- gas-phase reaction CH3CH2SH + Si(O)(OSiH3)2 → Si(OH)(OSiH3)2(SCH2CH3), second reactant: a molecular model of a silanone, which is an Si=O; surface modeled: silica: ωB97X-D3(BJ) reaction entropy change ΔS at 298 K and a pressure of 1 bar -182.2 J/(mol K), zero-point energy correction to the reaction enthalpy 12.2 kJ mol⁻¹
- Mo_i in amorphous Zn2SiO4, lowest-energy site per supercell, averaged over supercells: DD-PBE0 on r2SCAN geometries (remark: not checked against measurements; a learned potential made the glass; an electronic state is unsure; a charge between them is left out, as it didn't stay on the guest) ε(+/3+) − E_v 3.91 eV
- gas-phase dissociative electron attachment e⁻ + Cu(NMe2)2 → Cu(NMe2) + NMe2⁻: B2GP-PLYP-D3(BJ)//ωB97X-D3(BJ) (remark: not checked against measurements) 0 K thermochemical threshold energy 1.41 eV
- 2H-stacked MoSe2 (P63/mmc) in which rhenium substitutes for 3.12% of the molybdenum atoms (impurity density 5.0×10²⁰ cm⁻³), layered bulk, periodic dopants (q = 0), undoped r2SCAN+rVV10 cell, w/o SOC: r2SCAN on r2SCAN+rVV10 geometries (remark: not checked against measurements) valence-band shift ΔE_v relative to the undoped crystal, aligned at the host cores -0.028 eV, fraction of spectral weight preserved at the valence band edge 99 %, fraction of the valence band edge state on rhenium 1.6 %, VB edge exchange splitting (minority spin minus majority spin) 0.008 eV, energy shift of the bottom of the conduction band on doping, with the cores of the host atoms lined up -0.049 eV, unfolded weight at the conduction band edge E_c 77 %
- loss of Cl from Al(N(CH3)2)Cl* to form Al(N(CH3)2)* and Cl* on the mixed Al/Ir termination of IrAl(110): rev-vdW-DF2 (remark: this method puts whole depositions too far uphill) reaction energy with each species adsorbed separately 0.69 eV
- amorphous In-Zn-O with In:Zn = 1:3, O atom (neighbours Zn at 1.95 Å (which has 4 O), Zn at 2.13 Å (4 O), In at 2.18 Å (5 O), In at 2.30 Å (6 O); 2.21 Å from the defect) at an O vacancy (charge +2; the missing O was bonded to 1 In and 4 Zn; nearest metals Zn at 2.0 Å, Zn at 2.0 Å, In at 2.3 Å, Zn at 2.8 Å and Zn at 2.9 Å), broadening = 1 eV, energy calibrated to expt. ZnO peak: r2SCAN with a full core hole (remark: not checked against measurements; a learned potential made the glass) cross section at the 1st of 3 maxima in the O K-edge NEXAFS spectrum 1.23 Mb, σ_abs at O K-edge peak 2 of 3 0.83 Mb, oxygen K-edge X-ray absorption cross section at peak 3 of 3 0.41 Mb
- Ag dissolved interstitially in a-Si:H with 10% H, lowest-energy site per supercell, averaged over supercells: DD-PBE0 on r2SCAN geometries (remark: not checked against measurements; a learned potential made the glass) ε(-/+) − E_v 0.71 eV
- Si(nPr)Cl3 adsorbed on Si(100)-(2×1), with one OH and one H on each dimer, and every OH on the same side of the row, coverage 0.85 per nm², intact: HSE06-D3//r2SCAN+rVV10 (remark: not checked against measurements) E_ads (negative for stable adsorption) -0.58 eV
- amorphous In-Ga-Zn-O (In:Ga:Zn = 10:1:1), O atom (bonded to 3 In and 1 Zn; 3.99 Å from the defect) at an O vacancy holding two H (charge +2; as one H on metal and a hydroxyl; the missing O was bonded to 3 In and 1 Zn; nearest metals In at 1.9 Å, In at 2.3 Å, Zn at 2.6 Å, In at 2.8 Å and In at 3.4 Å): HSE06 on r2SCAN geometries (remark: such values missed their lab check; a learned potential made the glass) nuclear quadrupole coupling constant C_Q of ¹⁷O -1.22 MHz
- Mo(CO)5 adsorbed on Si-terminated t-MoSi2(112): r2SCAN+rVV10//rev-vdW-DF2 (remark: the same calculation in rev-vdW-DF2 missed its lab check) E_form using solid Mo and CH4, H2O and H2 gases as references 9.70 eV
- low-density a-InGaZnO4 model with ρ = 4.75 g·cm⁻³, In atom (bonded to 6 O; 3.56 Å from the defect) at an O vacancy (charge +2; the missing O was bonded to 3 In and 1 Ga; nearest metals In at 2.0 Å, Ga at 2.2 Å, In at 2.4 Å, In at 2.8 Å and Zn at 3.5 Å): DFT (r2SCAN) (remark: not checked against measurements; a learned potential made the glass; without the cell's charged background, about 0.2 eV higher per unit of positive charge; with the core hole its sign may differ) initial-state indium 1s core-electron binding energy minus its mean value in the film without defects 0.40 eV, initial-state chemical shift of the In 1s XPS binding energy from the same atom's defect-free value 0.02 eV
- decomposition of adsorbed Ir(CO)3 to adsorbed Ir(CO)2 and adsorbed CO on the Ir(111) surface: RPBE//rev-vdW-DF2 E_a from the adsorbed reactant 0.05 eV